Crystal; Case; Method; Remark; Result
low-density amorphous InGaZnO4 (4.75 g/cm³); "In atom (bonded to 6 O; 3.67 Å from the defect) at interstitial H (charge +1; as a hydroxyl; nearest metals Zn at 2.4 Å, Zn at 2.4 Å, Ga at 2.7 Å, In at 2.9 Å and Zn at 3.4 Å)"; r²SCAN; "such values missed their lab check, which had only other elements; a learned potential made the glass"; "C_Q(¹¹⁵In) -252 MHz; asymmetry parameter of the nuclear quadrupole interaction 0.64"
amorphous In-Zn mixed oxide with a molar In-to-Zn ratio of 1:1; In atom (bonded to 5 O at 2.05 to 2.59 Å), defect-free quenched configuration #2; HSE06 on r2SCAN geometries; "such values missed their lab check, which had only other elements; a learned potential made the glass"; C_Q(¹¹⁵In) -217 MHz
amorphous InGaZnO_x (In/Ga/Zn molar ratio 2/1/1); "In atom (neighbours O at 2.06, 2.08, 2.11 and 2.32 Å; H at 1.85 Å; nearest metal Ga at 3.14 Å; 1.84 Å from the defect) at an O vacancy holding one H (charge -1; as H on metal; the missing O was bonded to 4 In; nearest metals In at 1.9 Å, In at 2.4 Å, In at 2.7 Å, In at 2.9 Å and In at 3.5 Å)"; HSE06 on r2SCAN geometries; "such values missed their lab check, which had only other elements; a learned potential made the glass; it may ionize in a larger cell; metals trap two of the electrons, and in HSE06 such forms are almost never as stable as charge +1"; "C_Q(¹¹⁵In) -165 MHz; asymmetry parameter of the nuclear quadrupole interaction 0.55"
amorphous In-Ga-Zn oxide (In:Ga:Zn = 5:1:3); "In atom (bonded to 5 O; 3.92 Å from the defect) at an O vacancy (charge 0; the missing O was bonded to 3 In and 1 Zn; nearest metals In at 1.7 Å, In at 1.8 Å, In at 2.7 Å, Zn at 2.7 Å and In at 3.6 Å)"; LAK on r2SCAN geometries; "such values missed their lab check, which had only other elements; a learned potential made the glass"; C_Q(¹¹⁵In) -121 MHz
amorphous InGaZnO_x (In/Ga/Zn molar ratio 1/1/4); "In atom (bonded to 5 O; 3.14 Å from the defect) at an O vacancy holding one H (charge +1; as H on metal; the missing O was bonded to 1 In, 1 Ga and 1 Zn; nearest metals In at 1.8 Å, Zn at 2.5 Å, Ga at 2.6 Å, In at 3.2 Å and Zn at 3.4 Å)"; r²SCAN; "such values missed their lab check, which had only other elements; a learned potential made the glass"; "C_Q(¹¹⁵In) 246 MHz; asymmetry parameter of the nuclear quadrupole interaction 0.83"
amorphous In2O3; In atom (bonded to 6 O at 2.08 to 2.57 Å), defect-free, quenched sample 4; r²SCAN; "such values missed their lab check, which had only other elements; a learned potential made the glass"; "C_Q(¹¹⁵In) -208 MHz; asymmetry parameter of the nuclear quadrupole interaction 0.82"
amorphous In-Ga mixed oxide with a molar In-to-Ga ratio of 3:1; "In atom (bonded to 6 O; 3.54 Å from the defect) at interstitial H (charge -1; as a hydroxyl; nearest metals In at 2.6 Å, In at 2.6 Å, In at 2.7 Å, Ga at 2.8 Å and Ga at 2.9 Å)"; r²SCAN; "such values missed their lab check, which had only other elements; a learned potential made the glass; it may ionize in a larger cell; metals trap two of the electrons, and in HSE06 such forms are almost never as stable as charge +1"; "C_Q(¹¹⁵In) -110 MHz; asymmetry parameter of the nuclear quadrupole interaction 0.36"
amorphous InGaZnO_x (In/Ga/Zn molar ratio 2/2/1); In atom (bonded to 5 O at 2.07 to 2.33 Å), defect-free quenched configuration #6; LAK on r2SCAN geometries; "such values missed their lab check, which had only other elements; a learned potential made the glass"; C_Q(¹¹⁵In) -70 MHz
amorphous In-Zn mixed oxide with a molar In-to-Zn ratio of 2:1; "In atom (bonded to 5 O; to 6 O without the defect; 2.18 Å from the defect) at an O vacancy (charge +2; the missing O was bonded to 3 In and 1 Zn; nearest metals In at 2.1 Å, In at 2.2 Å, Zn at 2.3 Å, In at 2.7 Å and Zn at 3.2 Å)"; r²SCAN; "such values missed their lab check, which had only other elements; a learned potential made the glass; includes a lasting rearrangement of the glass"; "C_Q(¹¹⁵In) 239 MHz; asymmetry parameter of the nuclear quadrupole interaction 0.28"